Computed values

Task: estimate the harmonic transition-state theory on optB88-vdW//rev-vdW-DF2 result for the reaction Rh(acac)(cod)* + H* → Rh(cod)* + Hacac* on Rh(211) (Hacac: acetylacetone (enol), acac: acetylacetonate, cod: 1,5-cyclooctadiene) (remark: the same calculation in rev-vdW-DF2 missed its lab check on barriers; a lower path, on which other bonds change too, may exist; the barrier may be far too high, as the path may not begin at the reactant's lowest pose; only an estimate, as no saddle converged).
Answer: log10 of the forward rate constant in s⁻¹ at 200 °C, per site at unit coverages 5.1, log10 of the forward rate constant in s⁻¹ at 300 °C, per site at unit coverages 6.7, log10 of the forward rate constant in s⁻¹ at 400 °C, per site at unit coverages 7.8 and common logarithm of the rate constant of the back reaction in s⁻¹ per site, at 300 °C and unit coverages 2.7

Q: What does harmonic transition-state theory on RPBE//rev-vdW-DF2 give for the reaction MoO2(acac)2* → MoO2(CH3C(O)CHC(CH2)O)(acac)* + H* on Mo(321) precovered with 16.2 B per nm² (1.67 nm² cell, acac: acetylacetonate) (remark: may be too fast, as any rise to the separated fragments isn't counted)?
A: The base-10 logarithm of the forward reaction rate constant in s⁻¹ at 200 °C is 2.2, the base-10 logarithm of the forward reaction rate constant in s⁻¹ at 300 °C is 3.9, the base-10 logarithm of the forward reaction rate constant in s⁻¹ at 400 °C is 5.1 and the log10 of the reactive sticking probability at 300 °C is -5.9.

Task: estimate the harmonic transition-state theory on optB88-vdW//rev-vdW-DF2 result for CH₃C(CH)(CH₂)NH₂(ads) → CH₃C(C)(CH₂)NH₂(ads) + H(ads) on the Pt(111) surface (remark: the same calculation in rev-vdW-DF2 missed its lab check on barriers).
Answer: base-10 logarithm of the forward reaction rate constant in s⁻¹ at 200 °C 5.7, base-10 logarithm of the forward reaction rate constant in s⁻¹ at 300 °C 7.1, base-10 logarithm of the forward reaction rate constant in s⁻¹ at 400 °C 8.1 and common logarithm of the rate constant of the back reaction in s⁻¹ per site, at 300 °C and unit coverages 6.7

Q: What does harmonic transition-state theory on optB88-vdW//rev-vdW-DF2 give for the elementary step RuH₂(PF₃)₄* ⟶ RuH₂(PF₃)₃* + PF₃* on RuAl(100) (Al termination) precovered with 1.9 CH₃CH(CH₂)CH₃/nm² (lateral cell area: 1.61 nm²) (remark: the same calculation in rev-vdW-DF2 missed its lab check on clean surfaces' barriers; an adsorbed state may be short-lived; may be too fast, as any rise to the separated fragments isn't counted; further bonds break past the saddle)?
A: The base-10 logarithm of the forward reaction rate constant in s⁻¹ at 200 °C is 8.9, the base-10 logarithm of the forward reaction rate constant in s⁻¹ at 300 °C is 9.7 and the base-10 logarithm of the forward reaction rate constant in s⁻¹ at 400 °C is 10.3.